Calculated properties

Task: estimate the CCSD(T)//ωB97X-D3(BJ) result for the gas-phase ion-pair formation e⁻ + SiF3(NHtBu) → SiF3⁻ + NHtBu⁺ (rearranged) + e⁻ (remark: not checked against measurements).
Answer: 0 K thermochemical limit for the reaction 7.58 eV

Q: What does LC-ωPBE-D3(BJ)/SMD//B3LYP-D4 give for the aqueous cleavage of the Si-H bond of SiH(GeH3)(OH)-H (a cluster model of SiGe) by water (3 further explicit waters, in pure water, associative path) (remark: this method missed its lab check)?
A: The ΔG of the reactant complex vs. separated reactants (25 °C) is 15.1 kJ mol⁻¹, the G(TS1) − ΣG(isolated reactants) at 25 °C (Si–O bond formation and 2 H transfers) is 92.8 kJ mol⁻¹, the ΔG(INT) vs. separated reactants (adduct, 25 °C) is 91.7 kJ mol⁻¹, the Gibbs free energy of TS2 (Si–H bond cleavage with H transfer) relative to the separated reactants at 25 °C is 109.2 kJ mol⁻¹ and the Gibbs free energy of the product complex relative to the separated reactants at 25 °C is -65.8 kJ mol⁻¹.

Q: What does G0W0@ωB97X-D3(BJ)//ωB97X-D3(BJ) give for gaseous iPrCp (name: isopropylcyclopentadienyl radical) (remark: not checked against measurements)?
A: The binding energy of occupied level 19, counted from the highest, with levels of like energy grouped is 21.7 eV, the binding energy of occupied level 20, counted from the highest, with levels of like energy grouped is 22.4 eV, the binding energy of occupied level 21, counted from the highest, with levels of like energy grouped is 25.2 eV and the binding energy of occupied level 22, counted from the highest, with levels of like energy grouped is 26.7 eV.

Q: What does HSE06 on r²SCAN geometries give for an O atom (bonded to 3 In and 1 Zn at 1.99 to 2.21 Å) in In-Zn-O in the amorphous phase (In:Zn at. ratio 2:1) (pristine, quenched model 6) (remark: such values missed their lab check; a learned potential made the glass)?
A: The ¹⁷O QCC (C_Q) is -3.22 MHz.

Q: What does HISS give for the point defect N_O in bixbyite yttrium(III) oxide (spin magnetic moments of 1 and 0 μB in charge states 0 and -1, respectively)?
A: The total mass-weighted distortion ΔQ (0/-1) is 2.23 amu^½ Å and the largest single-atom relaxation between charge states 0 and -1 is 0.13 Å.

Q: What does harmonic transition-state theory on optB88-vdW//rev-vdW-DF2 give for *N₂H₄ → *NH₂NH + *H on CH₂CHCH₂*-precovered Rh(211), 2.8 CH₂CHCH₂* nm⁻² (slab cell with a surface area of 1.07 nm²) (remark: the same calculation in rev-vdW-DF2 missed its lab check on clean surfaces' barriers; any barrier to entering the layer is left out)?
A: The log10 of the reactive sticking coefficient at 300 °C, neglecting site blocking by the layer is 0.0.

Q: What does DD-PBE0 on HSE06 geometries give for the point defect Tc_Ge in rutile germanium oxide (P4₂/mnm) (charge 0, spin 3/2, about D2h symmetry, nucleus: Ge with 6 O at 1.86 to 1.91 Å, 3.46 Å from the atom with the most spin, mean of 4 alike) (remark: the isotropic part lacks core polarization)?
A: The isotropic ⁷³Ge hyperfine constant is -1.65 MHz and the ⁷³Ge axial hyperfine parameter b (defined by A∥ = a + 2b) is -0.14 MHz.

Task: estimate the PBEsol ΔSCF on r²SCAN+rVV10 geometries result for an N atom (in C8H20N2OTa; bonded to 2 C and Ta) of the adsorbed product of the step O-Ta(NtBu)(NEt2)2* + H2O → O-Ta(NtBu)(NEt2)(OH)* + HNEt2 (earlier: Ta(NtBu)(NEt2)3 binds at O-H and loses NEt2 as HNEt2) on amorphous Ta₂O₅ with 4.7 OH groups/nm² (coverage = 0.79/nm2) (remark: its lab check passed, but had no case like this; one small patch, and a learned potential made the glass; the surface is metastable, as it has a lower form; the product may have lower forms).
Answer: N 1s core-level binding energy (CLBE, from the surface's pre-adsorption vacuum level, aligned to one measured peak) 403.04 eV

Q: What does RPBE + Boltzmann transport give for Nb₅B₆ (Cmmm) (with lattice parameters ordered a < b) (remark: the same calculation in r2SCAN missed its lab check)?
A: The phonon-limited electrical resistivity along a at 295 K is 11.4 micro-ohm cm, the phonon-limited electrical resistivity along b at 295 K is 12.7 micro-ohm cm, the c-axis phonon-limited resistivity at 295 K is 14.5 micro-ohm cm and the orientationally averaged phonon-limited resistivity at 295 K is 12.8 micro-ohm cm.

Q: What does r²SCAN+rVV10 on rescaled rev-vdW-DF2 geometries give for Rh substituting for one Ru atom 0.8 Å beneath the stepped Ru(101̄5) surface (remark: the same calculation in rev-vdW-DF2 missed its lab check on pure metals)?
A: The formation energy of substitutional Rh on the Ru site (referenced to the elemental solids) is -0.22 eV and the energy of the impurity at this site relative to the same kind of site 3.9 Å deep (negative means more stable here) is -0.20 eV.

Q: What does ωB97M-V//ωB97X-D3(BJ) give for the gas-phase dissociation Ti(C5Me5)H3⁺ (rearranged) → Ti(C5Me5)H2 + H⁺ (remark: not checked against measurements)?
A: The energy of dissociation at 0 K is 8.75 eV.

Q: What does r²SCAN ΔSCF on HSE06 geometries give for an O atom (bonded to 2 Si at 1.63 Å with an angle of 151°; 6.0 Å from the defect's centre; 5.0 Å into the amorphous SiO2 from the other interface) at interstitial H (charge +1; 4.7 Å into the amorphous SiO2 from the interface) in a stack of SiO₂ on Si(001) under 1.5% biaxial tensile strain (remark: atoms' shifts narrowly missed their lab check; one small model of the interface)?
A: The O 1s BE shift vs. the same atom without the defect is 0.46 eV.

Q: What does LAK on r²SCAN geometries give for an O atom (bonded to 2 In and 2 Zn; 2.67 Å from the defect) at an O vacancy (charge 0; the missing O was bonded to 4 Zn; nearest metals Zn at 1.6 Å, Zn at 1.7 Å, Zn at 1.8 Å, Zn at 2.4 Å and Zn at 3.4 Å) in In-Zn-O in the amorphous phase (In:Zn at. ratio 1:2) (remark: such values missed their lab check; a learned potential made the glass)?
A: The ¹⁷O QCC (C_Q) is -1.67 MHz.

Q: What does r²SCAN on HSE06 geometries give for the La_Hf-V_O associate in ordered Hf₀.₅Zr₀.₅O₂ (Pc) (polar orthorhombic phase, Hf and Zr in alternate (001) planes, charge +2, spin 1/2, on the O site with 2 Hf and 1 Zr at a mean 2.11 Å, about C1 symmetry, nucleus: O with 2 Hf at 2.05 to 2.12 Å and 1 Zr at 2.16 Å, 2.68 Å from the atom with the most spin) (remark: the defect's images may have set the spin's place; in a test radical the isotropic part was over 25% off the all-electron value)?
A: The isotropic ¹⁷O HFCC is -9.68 MHz and the ¹⁷O dipolar hyperfine coupling T (A∥ = a_iso + 2T) is -9.80 MHz.

Q: What does G0W0@ωB97X-D3(BJ)//ωB97X-D3(BJ) give for gaseous Si(NH2)(NMe2) (name: amido(dimethylamido)silicon) (remark: not checked against measurements)?
A: The binding energy of occupied level 11, counted from the highest, with levels of like energy grouped is 20.7 eV, the binding energy of occupied level 12, counted from the highest, with levels of like energy grouped is 23.1 eV, the binding energy of occupied level 13, counted from the highest, with levels of like energy grouped is 26.6 eV and the binding energy of occupied level 14, counted from the highest, with levels of like energy grouped is 27.8 eV.

Q: What does optB88-vdW//rev-vdW-DF2 give for MoI₄ on the Si-terminated tetragonal MoSi₂(112) surface at an initial I coverage of 5.6 atoms/nm² (slab cell with a surface area of 1.24 nm²) (remark: the same calculation in rev-vdW-DF2 missed its lab check on clean surfaces; the surface itself rearranges; an adsorbed state may be short-lived; it may split as it lands; the search may have missed a lower arrangement of the layer; it binds differently on the clean surface)?
A: The ΔΔE_ads vs. clean surface (positive = weaker binding) is 2.68 eV.